Calculated properties

r2SCAN gives orthorhombic NaCuThTeS<sub>2</sub> (Cmcm) a theoretical density of 5.29 g/cm3, an E<sub>hull</sub> (compound itself excluded from the hull) of 36 meV per atom and a cohesive energy (E<sub>coh</sub>) of 4.62 eV atom⁻¹.
r2SCAN gives cubic Li<sub>2</sub>PdSn (F-43m) a theoretical density of 6.21 g/cm3, an E<sub>hull</sub> (compound itself excluded from the hull) of -28 meV per atom and a Fermi-level density of states of 0.33 per eV per atom.
r2SCAN predicts that rhombohedral Ca<sub>2</sub>PI (R-3m) has a theoretical density of 3.32 g/cm3, an E<sub>hull</sub> (compound itself excluded from the hull) of -61 meV per atom and a cohesive energy (E<sub>coh</sub>) of 3.84 eV atom⁻¹.
r2SCAN predicts that cubic CaMg<sub>3</sub>Hg<sub>4</sub> (Im-3m) has a theoretical density of 8.57 g/cm3, an E<sub>hull</sub> (compound itself excluded from the hull) of 47 meV per atom, a cohesive energy (E<sub>coh</sub>) of 1.43 eV atom⁻¹ and a Fermi-level density of states of 0.42 per eV per atom.
r2SCAN gives rosiaite-type SrSb<sub>2</sub>O<sub>6</sub> a theoretical density of 5.42 g/cm3, an E<sub>hull</sub> (compound itself excluded from the hull) of -104 meV per atom and a cohesive energy (E<sub>coh</sub>) of 4.74 eV atom⁻¹.
r2SCAN+rVV10 gives orthorhombic TaNiTe<sub>2</sub> (Pmna) a theoretical density of 9.07 g/cm3, an E<sub>hull</sub> (compound itself excluded from the hull) of -4 meV per atom, a cohesive energy (E<sub>coh</sub>) of 4.98 eV atom⁻¹ and a Fermi-level density of states of 0.41 per eV per atom.
r2SCAN predicts that rhombohedral Re<sub>7</sub>Tc<sub>2</sub> (R-3m) has a theoretical density of 18.93 g/cm3, an E<sub>hull</sub> (compound itself excluded from the hull) of 40 meV per atom, a cohesive energy (E<sub>coh</sub>) of 7.22 eV atom⁻¹ and a Fermi-level density of states of 0.78 per eV per atom.
r2SCAN predicts that rhombohedral PdAlO<sub>2</sub> (R-3m) has a theoretical density of 6.63 g/cm3, an E<sub>hull</sub> (compound itself excluded from the hull) of -11 meV per atom, a cohesive energy (E<sub>coh</sub>) of 5.57 eV atom⁻¹ and a Fermi-level density of states of 0.11 per eV per atom.
r2SCAN predicts that hexagonal Cr<sub>2</sub>CoP<sub>3</sub> (P6<sub>3</sub>/mmc) has a theoretical density of 5.86 g/cm3, an E<sub>hull</sub> (compound itself excluded from the hull) of 155 meV per atom, a cohesive energy (E<sub>coh</sub>) of 4.04 eV atom⁻¹ and a Fermi-level density of states of 0.39 per eV per atom.
r2SCAN gives trigonal Y<sub>2</sub>In<sub>4</sub>O<sub>9</sub> (P-3) a theoretical density of 6.48 g/cm3 and a cohesive energy (E<sub>coh</sub>) of 5.37 eV atom⁻¹.
When PdPS (Pbcn) is measured, the density is 5.23 g/cm³ (single crystal, from lattice constants, X-ray diffraction). r2SCAN+rVV10 gives monoclinic PdPS (P2/c) a theoretical density of 5.01 g/cm3, an E<sub>hull</sub> (compound itself excluded from the hull) of 15 meV per atom and a cohesive energy (E<sub>coh</sub>) of 4.18 eV atom⁻¹.
r2SCAN+rVV10 gives Ge2P2S6 (R-3) a theoretical density of 2.86 g/cm3, an E<sub>hull</sub> (compound itself excluded from the hull) of 149 meV per atom and a cohesive energy (E<sub>coh</sub>) of 3.53 eV atom⁻¹.
r2SCAN+D4 predicts that monoclinic BSeBr (P2<sub>1</sub>/c) has a theoretical density of 3.60 g/cm3.
r2SCAN predicts that KCdSb (P63/mmc) has a theoretical density of 4.37 g/cm3, an E<sub>hull</sub> (compound itself excluded from the hull) of 9 meV per atom and a cohesive energy (E<sub>coh</sub>) of 2.01 eV atom⁻¹.
r2SCAN+rVV10 gives NaAg2SbTe4 (P4/mmm) a theoretical density of 6.75 g/cm3, a cohesive energy (E<sub>coh</sub>) of 2.72 eV atom⁻¹ and a Fermi-level density of states of 0.518 per eV per atom.
Measurements on YAl3 (phase not stated) find a density of 3.613 g/cm³ (X-ray density). r2SCAN gives L12 YAl<sub>3</sub> a theoretical density of 3.70 g/cm3, an E<sub>hull</sub> (compound itself excluded from the hull) of 34 meV per atom, a cohesive energy (E<sub>coh</sub>) of 4.17 eV atom⁻¹ and a Fermi-level density of states of 0.29 per eV per atom.